HSE06 run on a Si dangling bond (backed by two Ge and one O) near the interface of HfO2/SiO2 on Si0.75Ge0.25(001) strained to Si, 0.4 Å into the Si0.75Ge0.25 from interface 4, the lower (001) face of Si0.75Ge0.25 against SiO2 (remark: one site in one model; this method failed its lab check on Si and SiC) finished: (0/-1) charge transition level above the VBM of Si0.75Ge0.25 = 0.70 eV, depth of the (0/-1) level below the Si0.75Ge0.25 conduction band minimum = 0.22 eV, thermodynamic charge-state transition energy (0/-1) measured from the valence band top of amorphous HfO2 = 4.20 eV, E_CBM(a-HfO2) − ε(0/-1) = 1.35 eV, thermodynamic charge-state transition energy (0/-1) measured from the valence band top of amorphous SiO2 = 4.77 eV, E_CBM(a-SiO2) − ε(0/-1) = 2.70 eV
HISS run on interstitial H at the interface between SiO2 and Si0.75Ge0.25(001) strained to the Si lattice, z = 1.9 Å into a-SiO2 (z = 0 at interface 2), nearest bonded atoms 1 O at q = +1 and 1 Si at q = -1 (remark: one site in one model; a lower state of another sort isn't counted; its depth differs with its charge; the same calculation in HSE06 missed its lab check) finished: (+1/-1) charge transition level above the VBM of Si0.75Ge0.25 = 0.83 eV
HSE06 run on Si vacancy close to the interface of a Si0.75Ge0.25 epilayer pseudomorphically strained to Si(001), depth 2.0 Å in Si (interface 1), site coordinated by 4 Si (remark: one site in one model; a nearby site is lower; a lower state of another sort isn't counted; this method missed its lab check) finished: (0/-1) charge transition level above the VBM of Si0.75Ge0.25 = 0.45 eV, depth of the (0/-1) level below the Si0.75Ge0.25 conduction band minimum = 0.46 eV, 0/-1 trap level above the silicon valence band edge = 0.72 eV, distance of the (0/-1) trap level below E_C of Si = 0.41 eV, (-1/-2) charge transition level above the VBM of Si0.75Ge0.25 = 0.61 eV, depth of the (-1/-2) level below the Si0.75Ge0.25 conduction band minimum = 0.30 eV